Computed values

Crystal  Space group  Case  Theory  Effective mass of electrons [mₑ]
Zn4GeSi3N8  P-4, tetragonal  +1.6% equibiaxial strain in (110), other strain components zero  DFT (LDA)  0.29